Computed values

[GAM] Ti5In2Sb in I4/mmm, neutral Sb-on-Ti antisite (next to 4 In, 2 Sb and 6 Ti), 32-atom cell, from the pure elements (remark: doubtful: it includes the strain energy of another functional's geometry): defect formation energy = 0.9 eV
[DFT (r2SCAN)] 1T-PdSe2 in P-3m1, no. 164, neutral palladium-on-selenium antisite defect, 27-atom cell, Se-rich (remark: doubtful: it includes the strain energy of another functional's geometry): defect formation energy = 1.3 eV
[DFT-PBEsol] orthorhombic Mg5AgZn2 in Fmmm, no. 69, neutral oxygen interstitial defect, 32-atom cell, from the pure elements: defect formation energy = -3.6 eV
[DFT (LDA)] orthorhombic Ga4N3As in Pmn21, no. 31, neutral gallium vacancy (site 2 of 4), 32-atom cell, from the pure elements (remark: doubtful: it includes the strain energy of another functional's geometry): defect formation energy = 4.6 eV
[BEEF-vdW] orthorhombic Cs2AgCl3 in Pnma, no. 62, neutral chlorine vacancy (site 1 of 3), 48-atom cell, from the pure elements (remark: doubtful: it includes the strain energy of another functional's geometry): defect formation energy = 3.6 eV
[PET-OMAD-S (machine-learned potential)] HfZrCu2Sn4 in P4mm, neutral Zr vacancy, 32-atom cell, from the pure elements: defect formation energy = 2.4 eV
[DFT (r2SCAN)] AcPtI, neutral platinum vacancy in a sheet, 24-atom cell, from the pure elements: defect formation energy = 1.9 eV
[hybrid DFT (HSE06)] monoclinic Zr8CO3 in C2/m, no. 12, neutral carbon interstitial, 36-atom cell, from the pure elements (remark: doubtful: it includes the strain energy of another functional's geometry): defect formation energy = -1.6 eV
[hybrid DFT (HSE06)] Ba3NbFe2O9 in P-3m1, neutral Fe vacancy, 30-atom cell, from the pure elements (remark: doubtful: it includes the strain energy of another functional's geometry): defect formation energy = 7.3 eV
[optPBE-vdW] triclinic Pt2Au13 in P-1, no. 2, neutral gold vacancy (site 4 of 7), 30-atom cell, Au-rich (remark: doubtful: it includes the strain energy of another functional's geometry): defect formation energy = 0.3 eV
[hybrid DFT (HSE06)] trigonal ordered Hf0.5Zr1.5SnN in P3m1, no. 156, neutral nitrogen vacancy (next to 3 Hf and 3 Zr), 32-atom cell, from the pure elements (remark: doubtful: it includes the strain energy of another functional's geometry): defect formation energy = 3.4 eV
[DFT-PBEsol] monoclinic SrInClBr2 in P21/m, no. 11, neutral chlorine vacancy, 30-atom cell, from the pure elements (remark: doubtful: a label or description may not fit the structure that was computed): defect formation energy = 3.2 eV
[MS-B86bl] hexagonal CaHf3N4 in P63/mmc, no. 194, neutral nitrogen interstitial, 48-atom cell, from the pure elements (remark: doubtful: it includes the strain energy of another functional's geometry): defect formation energy = 2.7 eV
[PET-OMat-S (machine-learned potential)] trigonal Sn2GeSe3 in P3m1, no. 156, neutral selenium-on-tin antisite defect (site 2 of 2), 24-atom cell, from the pure elements: defect formation energy = 1.7 eV
[DFT (r2SCAN)] tetragonal LaYPd5Ga2 in P4/mmm, no. 123, neutral palladium interstitial, 36-atom cell, from the pure elements: defect formation energy = 0.7 eV
[MACE-MPA-0 (machine-learned potential)] Co2PtCu4Al3 in P3m1, neutral Cu-on-Co antisite (11-fold site), 30-atom cell, from the pure elements: defect formation energy = -0.3 eV